{"compound": "Si", "space_group": "Fd-3m", "system": "Cd on Si's site at the 90° Shockley partial, Burgers vector 1/6⟨112⟩, line along ⟨110⟩, glide plane (111), core structure: glide set, with the single-period reconstruction, one defect per 15.4 Å of line", "method": "HSE06 on r2SCAN geometries", "remark": "the same calculation in r2SCAN missed its lab check", "binding energy to the dislocation (positive if they attract, Fermi level at mid-gap, charge 0 at the core and -1 in the bulk) [eV]": 1.35, "binding energy to the dislocation (positive if they attract, charge 0) [eV]": 1.46, "binding energy to the dislocation (positive if they attract, charge -1) [eV]": 1.09, "binding energy to the dislocation (positive if they attract, charge -2) [eV]": 1.00}
{"compound": "amorphous oxide of In and Ga in the atomic ratio 1:1", "system": "Ga atom (bonded to 5 O; 3.04 Å from the defect) at an O vacancy with one H 2.1 Å away (charge -1; as H on metal; the missing O was bonded to 2 In and 1 Ga; the metals nearest to the vacant site are Ga at 1.6 Å, In at 2.0 Å, In at 2.2 Å, In at 3.7 Å and Ga at 3.7 Å)", "method": "HSE06 on r2SCAN geometries", "remark": "such values missed their lab check; a learned potential made the glass; it may ionize in a larger cell; metals trap two of the electrons, and in HSE06 such forms are almost never as stable as charge +1; the sign means little, as η is near 1", "quadrupole coupling C_Q of ⁷¹Ga [MHz]": 10.0}